Calculated properties

1. InGaZnO4 (amorphous, quench rate = 270 K/ps), Ga atom (neighbours O at 1.82, 1.82, 1.84 and 1.92 Å; nearest metal In at 3.01 Å; 5.07 Å from the defect) at an O vacancy holding one H (charge 0; as H on metal; the missing O was bonded to 2 In and 2 Zn; nearest metals Zn at 1.9 Å, In at 2.0 Å, In at 2.5 Å, Zn at 2.8 Å and In at 3.5 Å): LAK on r²SCAN geometries (remark: a learned potential made the glass; this form is never the stable one in HSE06) s contribution to the local spin moment in the PAW sphere 0.001 electrons, l = 1 projected spin population in the atom's PAW augmentation sphere 0.002 electrons, d-orbital spin population in the atom's PAW sphere 0.001 electrons
2. amorphous 1:3:2 indium-gallium-zinc oxide, In atom (neighbours O at 2.12, 2.19, 2.26 and 2.39 Å; H at 2.16 Å; nearest metal Ga at 2.95 Å; 2.16 Å from the defect) with the most spin in its sphere at an O vacancy holding one H (charge 0; as H on metal; the missing O was bonded to 1 In, 1 Ga and 1 Zn; nearest metals Zn at 1.9 Å, In at 2.2 Å, Ga at 2.9 Å, Zn at 3.3 Å and Zn at 3.7 Å): HSE06 on r²SCAN geometries (remark: a learned potential made the glass; this form is never the stable one in HSE06) s contribution to the local spin moment in the PAW sphere 0.105 electrons, l = 1 projected spin population in the atom's PAW augmentation sphere 0.068 electrons, d-orbital spin population in the atom's PAW sphere 0.009 electrons
3. amorphous oxide of Ga and Zn in the atomic ratio 1:1, O atom (neighbours Ga at 1.90 Å (which has 4 O), Zn at 1.96 Å (3 O), Zn at 1.99 Å (3 O), Zn at 2.00 Å (4 O); 2.55 Å from the defect) at an O vacancy (charge +1; the missing O was bonded to 1 Ga and 3 Zn; nearest metals Zn at 1.9 Å, Zn at 1.9 Å, Ga at 2.0 Å, Zn at 2.1 Å and Zn at 3.7 Å): r2SCAN (remark: a learned potential made the glass; this form is never the stable one in HSE06) s contribution to the local spin moment in the PAW sphere 0.007 electrons, l = 1 projected spin population in the atom's PAW augmentation sphere 0.051 electrons
4. amorphous oxide of In and Zn in the atomic ratio 1:1, O atom (neighbours Zn at 2.03 Å (which has 4 O), In at 2.17 Å (5 O), In at 2.31 Å (4 O), In at 2.49 Å (5 O); 3.02 Å from the defect) at an O vacancy (charge +1; the missing O was bonded to 2 In and 1 Zn; nearest metals In at 2.0 Å, Zn at 2.1 Å, In at 2.3 Å, In at 3.1 Å and Zn at 3.8 Å): HSE06 on r²SCAN geometries (remark: a learned potential made the glass; it may ionize in a larger cell; this form is never the stable one in HSE06) s contribution to the local spin moment in the PAW sphere 0.008 electrons, l = 1 projected spin population in the atom's PAW augmentation sphere 0.057 electrons
5. amorphous 2:1:3 indium-gallium-zinc oxide, O atom (neighbours Ga at 1.86 Å (which has 3 O), Ga at 1.88 Å (4 O), In at 2.13 Å (5 O), In at 2.49 Å (5 O); 3.24 Å from the defect) at an O vacancy holding one H (charge 0; as H on metal; the missing O was bonded to 1 In and 3 Zn; nearest metals Zn at 1.9 Å, Zn at 2.2 Å, In at 2.2 Å, Zn at 2.4 Å and Zn at 3.2 Å): HSE06 on r²SCAN geometries (remark: a learned potential made the glass; it may ionize in a larger cell; this form is never the stable one in HSE06) s contribution to the local spin moment in the PAW sphere 0.009 electrons, l = 1 projected spin population in the atom's PAW augmentation sphere 0.040 electrons
6. amorphous 1:1:2 indium-gallium-zinc oxide, O atom (neighbours Ga at 1.86 Å (which has 4 O), Zn at 1.96 Å (4 O), In at 2.15 Å (3 O); 4.35 Å from the defect) at an O vacancy holding one H (charge 0; as H on metal; the missing O was bonded to 1 In, 1 Ga and 2 Zn; nearest metals Ga at 1.8 Å, Zn at 2.3 Å, In at 2.5 Å, Zn at 2.5 Å and Ga at 3.4 Å): r2SCAN (remark: a learned potential made the glass; this form is never the stable one in HSE06) s contribution to the local spin moment in the PAW sphere 0.005 electrons, l = 1 projected spin population in the atom's PAW augmentation sphere 0.060 electrons
7. amorphous 2:3:1 indium-gallium-zinc oxide, O atom (neighbours Ga at 1.88 Å (which has 4 O), Zn at 1.95 Å (4 O), Zn at 2.07 Å (4 O), Zn at 2.26 Å (5 O); H at 2.26 Å; 2.26 Å from the defect) at interstitial H (charge 0; as H on metal; nearest metals Zn at 1.8 Å, Ga at 2.6 Å, Ga at 2.7 Å, Ga at 2.9 Å and Zn at 3.1 Å): r2SCAN (remark: a learned potential made the glass; this form is never the stable one in HSE06) s contribution to the local spin moment in the PAW sphere 0.007 electrons, l = 1 projected spin population in the atom's PAW augmentation sphere 0.123 electrons
8. amorphous oxide of In and Ga in the atomic ratio 1:1, In atom (neighbours O at 2.03, 2.07, 2.08 and 2.12 Å; nearest metal In at 3.25 Å; 2.13 Å from the defect) at an O vacancy (charge +1; the missing O was bonded to 3 In and 1 Ga; nearest metals In at 1.9 Å, In at 2.1 Å, Ga at 2.4 Å, In at 2.6 Å and In at 3.8 Å): HSE06 on r²SCAN geometries (remark: a learned potential made the glass; this form is never the stable one in HSE06) s contribution to the local spin moment in the PAW sphere 0.013 electrons, l = 1 projected spin population in the atom's PAW augmentation sphere 0.013 electrons, d-orbital spin population in the atom's PAW sphere 0.010 electrons
9. amorphous 1:3:6 indium-gallium-zinc oxide, Ga atom (neighbours O at 1.80, 1.83, 1.86 and 1.93 Å; nearest metal Zn at 3.02 Å; 3.93 Å from the defect) at an O vacancy (charge +1; the missing O was bonded to 1 Ga and 3 Zn; nearest metals Zn at 1.7 Å, Zn at 1.7 Å, Zn at 2.5 Å, Ga at 2.8 Å and Zn at 3.1 Å): HSE06 on r²SCAN geometries (remark: a learned potential made the glass; this form is never the stable one in HSE06) s contribution to the local spin moment in the PAW sphere 0.002 electrons, l = 1 projected spin population in the atom's PAW augmentation sphere 0.001 electrons, d-orbital spin population in the atom's PAW sphere 0.001 electrons
10. amorphous oxide of In and Zn in the atomic ratio 1:3, O atom (neighbours Zn at 1.93 Å (which has 4 O), Zn at 1.95 Å (3 O), Zn at 1.95 Å (3 O), In at 2.22 Å (5 O); 2.48 Å from the defect) at an O vacancy (charge +1; the missing O was bonded to 1 In and 3 Zn; nearest metals Zn at 2.0 Å, Zn at 2.2 Å, In at 2.4 Å, Zn at 2.8 Å and Zn at 3.4 Å): r2SCAN (remark: a learned potential made the glass; it may ionize in a larger cell; this form is never the stable one in HSE06) s contribution to the local spin moment in the PAW sphere 0.008 electrons, l = 1 projected spin population in the atom's PAW augmentation sphere 0.053 electrons
11. amorphous 1:1:4 indium-gallium-zinc oxide, Zn atom (neighbours O at 1.94, 1.97 and 2.00 Å; nearest metal Zn at 2.95 Å; 1.91 Å from the defect) with the most spin in its sphere at an O vacancy (charge +1; the missing O was bonded to 4 Zn; nearest metals Zn at 1.8 Å, Zn at 1.9 Å, Zn at 2.0 Å, Zn at 3.0 Å and Zn at 3.3 Å): r2SCAN (remark: a learned potential made the glass; it may ionize in a larger cell; this form is never the stable one in HSE06) s contribution to the local spin moment in the PAW sphere 0.086 electrons, l = 1 projected spin population in the atom's PAW augmentation sphere 0.053 electrons, d-orbital spin population in the atom's PAW sphere -0.008 electrons
12. amorphous 5:1:3 indium-gallium-zinc oxide, In atom (neighbours O at 2.06, 2.12, 2.21, 2.23, 2.28 and 2.57 Å; nearest metal In at 3.18 Å; 4.34 Å from the defect) at an O vacancy (charge +1; the missing O was bonded to 4 In; nearest metals In at 2.0 Å, In at 2.3 Å, In at 2.4 Å, In at 2.6 Å and In at 3.7 Å): LAK on r²SCAN geometries (remark: a learned potential made the glass; it may ionize in a larger cell; this form is never the stable one in HSE06) s contribution to the local spin moment in the PAW sphere 0.004 electrons, l = 1 projected spin population in the atom's PAW augmentation sphere 0.001 electrons, d-orbital spin population in the atom's PAW sphere 0.000 electrons
13. amorphous 3:2:1 indium-gallium-zinc oxide, O atom (neighbours Ga at 1.86 Å (which has 3 O), Ga at 2.08 Å (6 O), In at 2.16 Å (4 O), In at 2.32 Å (6 O); 3.22 Å from the defect) at an O vacancy holding one H (charge 0; as H on metal; the missing O was bonded to 1 In, 2 Ga and 1 Zn; nearest metals In at 1.8 Å, Ga at 2.0 Å, Zn at 2.2 Å, Ga at 2.5 Å and Ga at 3.5 Å): r2SCAN (remark: a learned potential made the glass; it may ionize in a larger cell; this form is never the stable one in HSE06) s contribution to the local spin moment in the PAW sphere 0.005 electrons, l = 1 projected spin population in the atom's PAW augmentation sphere 0.051 electrons
14. amorphous oxide of In and Zn in the atomic ratio 2:1, In atom (neighbours O at 2.05, 2.12, 2.18, 2.29, 2.31 and 2.54 Å; nearest metal In at 3.23 Å; 4.47 Å from the defect) at an O vacancy (charge +1; the missing O was bonded to 4 In; nearest metals In at 1.7 Å, In at 2.4 Å, In at 2.5 Å, In at 2.8 Å and Zn at 3.6 Å): r2SCAN (remark: a learned potential made the glass; it may ionize in a larger cell; this form is never the stable one in HSE06) s contribution to the local spin moment in the PAW sphere 0.002 electrons, l = 1 projected spin population in the atom's PAW augmentation sphere 0.000 electrons, d-orbital spin population in the atom's PAW sphere 0.001 electrons
15. amorphous 4:1:1 indium-gallium-zinc oxide, O atom (neighbours Ga at 1.86 Å (which has 4 O), In at 2.10 Å (5 O), In at 2.20 Å (6 O); 2.3 Å from the defect) at interstitial H (charge 0; as H on metal; nearest metals In at 2.2 Å, In at 2.6 Å, Ga at 2.6 Å, In at 2.7 Å and In at 3.0 Å): HSE06 on r²SCAN geometries (remark: a learned potential made the glass; the structure isn't a minimum in HSE06; this form is never the stable one in HSE06) s contribution to the local spin moment in the PAW sphere 0.003 electrons, l = 1 projected spin population in the atom's PAW augmentation sphere 0.055 electrons
16. amorphous 1:2:1 indium-gallium-zinc oxide, In atom (neighbours O at 2.13, 2.15, 2.16, 2.19, 2.20 and 2.26 Å; nearest metal Zn at 2.90 Å; 5.13 Å from the defect) at an O vacancy holding one H (charge 0; as H on metal; the missing O was bonded to 1 In and 2 Ga; nearest metals In at 1.5 Å, Ga at 1.8 Å, Zn at 2.3 Å, Ga at 2.8 Å and Zn at 3.7 Å): r2SCAN (remark: a learned potential made the glass; this form is never the stable one in HSE06) s contribution to the local spin moment in the PAW sphere 0.001 electrons, l = 1 projected spin population in the atom's PAW augmentation sphere 0.001 electrons, d-orbital spin population in the atom's PAW sphere 0.001 electrons
17. amorphous In-Ga-Zn oxide (In:Ga:Zn = 2:1:2), In atom (neighbours O at 2.06, 2.11, 2.12, 2.14 and 2.18 Å; nearest metal Zn at 3.00 Å; 4.64 Å from the defect) at an O vacancy (charge +1; the missing O was bonded to 3 In and 1 Zn; nearest metals In at 2.0 Å, Zn at 2.1 Å, In at 2.2 Å, In at 2.6 Å and Zn at 3.6 Å): HSE06 on r²SCAN geometries (remark: a learned potential made the glass; this form is never the stable one in HSE06) s contribution to the local spin moment in the PAW sphere 0.003 electrons, l = 1 projected spin population in the atom's PAW augmentation sphere 0.003 electrons, d-orbital spin population in the atom's PAW sphere 0.001 electrons
18. amorphous oxide of Ga and Zn in the atomic ratio 2:1, O atom (neighbours Ga at 1.86 Å (which has 4 O), Ga at 1.86 Å (4 O), Ga at 1.99 Å (4 O); 2.73 Å from the defect) at an O vacancy (charge +1; the missing O was bonded to 2 Ga and 1 Zn; nearest metals Zn at 1.6 Å, Ga at 1.7 Å, Ga at 3.1 Å, Ga at 3.3 Å and Ga at 3.3 Å): HSE06 on r²SCAN geometries (remark: a learned potential made the glass; this form is never the stable one in HSE06) s contribution to the local spin moment in the PAW sphere 0.013 electrons, l = 1 projected spin population in the atom's PAW augmentation sphere 0.046 electrons
19. amorphous In-Ga oxide (In:Ga = 3:1), O atom (neighbours In at 2.06 Å (which has 6 O), In at 2.07 Å (6 O), In at 2.14 Å (4 O); 3.14 Å from the defect) at an O vacancy holding one H (charge 0; as H on metal; the missing O was bonded to 2 In and 1 Ga; nearest metals In at 2.0 Å, In at 2.1 Å, In at 3.4 Å, In at 3.5 Å and In at 3.7 Å): HSE06 on r²SCAN geometries (remark: a learned potential made the glass; this form is never the stable one in HSE06) s contribution to the local spin moment in the PAW sphere 0.007 electrons, l = 1 projected spin population in the atom's PAW augmentation sphere 0.078 electrons
20. amorphous oxide of Ga and Zn in the atomic ratio 1:2, Zn atom (neighbours O at 1.89, 1.92, 2.10, 2.23 and 2.31 Å; nearest metal Ga at 2.78 Å; 6.88 Å from the defect) at an O vacancy holding one H (charge 0; as H on metal; the missing O was bonded to 2 Ga and 1 Zn; nearest metals Zn at 1.6 Å, Ga at 1.8 Å, Zn at 3.0 Å, Ga at 3.0 Å and Zn at 3.4 Å): LAK on r²SCAN geometries (remark: a learned potential made the glass; this form is never the stable one in HSE06) s contribution to the local spin moment in the PAW sphere -0.002 electrons, l = 1 projected spin population in the atom's PAW augmentation sphere -0.001 electrons, d-orbital spin population in the atom's PAW sphere 0.001 electrons
21. amorphous In-Zn oxide (In:Zn = 1:5), In atom (neighbours O at 2.03, 2.12, 2.14 and 2.21 Å; nearest metal Zn at 3.01 Å; 1.99 Å from the defect) with the most spin in its sphere at an O vacancy (charge +1; the missing O was bonded to 1 In and 3 Zn; nearest metals Zn at 2.0 Å, In at 2.0 Å, Zn at 2.3 Å, Zn at 2.4 Å and Zn at 3.6 Å): HSE06 on r²SCAN geometries (remark: a learned potential made the glass; this form is never the stable one in HSE06) s contribution to the local spin moment in the PAW sphere 0.042 electrons, l = 1 projected spin population in the atom's PAW augmentation sphere 0.044 electrons, d-orbital spin population in the atom's PAW sphere 0.010 electrons
22. amorphous 4:2:3 indium-gallium-zinc oxide, O atom (neighbours Ga at 1.87 Å (which has 3 O), Zn at 1.97 Å (4 O), Zn at 2.01 Å (4 O), In at 2.44 Å (6 O); 2.86 Å from the defect) at an O vacancy (charge +1; the missing O was bonded to 1 In, 1 Ga and 1 Zn; nearest metals Ga at 1.7 Å, In at 2.3 Å, Zn at 2.4 Å, In at 2.9 Å and Zn at 3.2 Å): LAK on r²SCAN geometries (remark: a learned potential made the glass; it may ionize in a larger cell; this form is never the stable one in HSE06) s contribution to the local spin moment in the PAW sphere 0.005 electrons, l = 1 projected spin population in the atom's PAW augmentation sphere 0.053 electrons
23. amorphous 1:4:1 indium-gallium-zinc oxide, O atom (neighbours Ga at 1.78 Å (which has 3 O), Ga at 1.90 Å (5 O), In at 2.20 Å (5 O); 2.95 Å from the defect) at an O vacancy (charge +1; the missing O was bonded to 1 In and 2 Ga; nearest metals Ga at 1.5 Å, Ga at 1.8 Å, In at 2.2 Å, Ga at 3.4 Å and In at 3.4 Å): r2SCAN (remark: a learned potential made the glass; this form is never the stable one in HSE06) s contribution to the local spin moment in the PAW sphere 0.004 electrons, l = 1 projected spin population in the atom's PAW augmentation sphere 0.074 electrons
24. amorphous oxide of Ga and Zn in the atomic ratio 5:1, Ga atom (neighbours O at 1.88, 1.89, 1.89 and 1.90 Å; nearest metal Ga at 2.96 Å; 2.02 Å from the defect) at an O vacancy holding one H (charge 0; as H on metal; the missing O was bonded to 3 Ga; nearest metals Ga at 1.7 Å, Ga at 1.8 Å, Ga at 2.0 Å, Ga at 3.2 Å and Ga at 3.5 Å): HSE06 on r²SCAN geometries (remark: a learned potential made the glass; this form is never the stable one in HSE06) s contribution to the local spin moment in the PAW sphere 0.027 electrons, l = 1 projected spin population in the atom's PAW augmentation sphere 0.024 electrons, d-orbital spin population in the atom's PAW sphere 0.011 electrons